Task: estimate the rev-vdW-DF2 result for the reaction cyclo[C(CC)CHCHCHCH]* → CHCHCHCHCCC* on Mo(110) precovered with 10.7 O per nm² (1.12 nm² cell) (remark: this method missed its lab check on clean surfaces' barriers; the layer has a lower arrangement that the search missed; the barrier may be far too high, as the path may not begin at the reactant's lowest pose; the layer rearranges into a higher form than its reference, and a lower one may exist).
Answer: energy of the transition state less that on the clean surface, both relative to the gas 2.88 eV

Q: What does rev-vdW-DF2 give for the reaction Ru(C2H5)Cp(CO)2* → Ru(C2H5)(CO)2* + (Cp)* on Ru(10-15) precovered with 11.8 H per nm² (1.69 nm² cell) (remark: this method missed its lab check on clean surfaces' barriers; the barrier may be too high, as the path starts above the reactants' lowest state; DFT didn't follow the whole path; it binds differently on the clean surface; the clean surface's value is doubtful)?
A: The energy of the transition state less that on the clean surface, both relative to the gas is 1.79 eV.